Calculated properties

[ωB97M-V/C-PCM//B3LYP-D4] the aqueous cleavage of the Ga-As bond of GaCl2(H2O)-AsH2 (a cluster model of GaAs) by HCl, 3 further explicit waters, etchant at 1 mol/L, its parts already together, a path on which the metal first binds the new group (remark: this method missed its lab check; in ωB97M-V/SMD it lies below a neighboring minimum, so is no barrier from that side; includes the metal's uptake of water; the metal may hold too few waters): G(TS3, Ga-As breaking) − ΣG(isolated reactants) at 25 °C = -12.1 kJ/mol
[r²SCAN+rVV10] bare amorphous InGaZnO4, Co atom (bonded to 5 C and Co; one of 2 alike) of intact adsorbed dicobalt hexacarbonyl tert-butylacetylene, coverage 0.86 per nm² (remark: one small patch, and a learned potential made the glass): length of the shortest cobalt–carbon bond = 1.76 Å, maximum Co–C bond length = 1.97 Å, d(Co–Co) = 2.45 Å, height above the topmost non-hydrogen atom of the adsorbate-free surface = 2.2 Å
[ωB97M-V//r²SCAN+rVV10] amorphous Si3N4 with 4.3 NH2 and 4.3 NH per 100 Å² of surface, reaction NH2* + APTES → C9H22NO3Si* + NH3 (APTES = (3-aminopropyl)triethoxysilane), 1.16 nm² of surface per supercell (remark: r2SCAN+rVV10 missed its lab check on barriers; crowded by its periodic images; its edge-sharing tetrahedra may be unusually reactive; one patch of a glass that a learned potential made; the slab has a lower form): Ea from the adsorbed state = 1.88 eV, TS energy relative to separated reactants = 0.45 eV
[HSE06 on r²SCAN geometries] amorphous In2O3 (a-In2O3), O atom (neighbours In at 2.07 Å (which has 4 O), In at 2.11 Å (5 O), In at 2.16 Å (6 O); 2.58 Å from the defect) at an O vacancy (charge 0; the missing O was bonded to 3 In; nearest metals In at 1.7 Å, In at 2.1 Å, In at 2.3 Å, In at 3.3 Å and In at 4.0 Å) (remark: such values missed their lab check; a learned potential made the glass; the structure isn't a minimum in HSE06; it may ionize in a larger cell): oxygen-17 quadrupolar coupling C_Q = 6.13 MHz, ηQ = 0.58
[PBEsol on r²SCAN geometries] TiC(100) surface without adsorbates, recoil ejection of C from the surface, momentum imparted along the outward normal to the topmost atom, C, held to the surface by 5 C-Ti bonds, 0.75 nm² surface cell at 0 K (remark: not checked against measurements): single-point removal energy of neutral C with no geometry optimization = 9.55 eV
[PBE0-D3(BJ)//ωB97X-D3(BJ)] reaction IrHCl2(g) + e⁻ → IrCl2⁺(g) + H⁻(g) + e⁻ (remark: not checked against measurements): thermodynamic threshold (T = 0 K) = 11.88 eV
[scalar-relativistic r²SCAN] an isolated pair of neutral Cl and Ga atoms, lowest electronic state found: HOMO energy at 0.2 Å = -4.08 eV, HOMO energy at 0.25 Å = -2.85 eV, HOMO energy at 0.3 Å = -4.20 eV, HOMO energy at 0.35 Å = -3.85 eV, HOMO energy at 0.4 Å = -3.64 eV, HOMO energy at 0.45 Å = -3.83 eV
[r²SCAN+rVV10 on rev-vdW-DF2 geometries] clean Ru(0001), ordered monolayer of the phosphonic acid C4H11O3P (R-PO(OH)2 → RPO3H* + ½ H2, R = butyl), 1-molecule cell, 3.97 molecules/nm² (remark: this kind of calculation missed its lab check; such changes were mostly too negative): work function change upon coating = -2.53 eV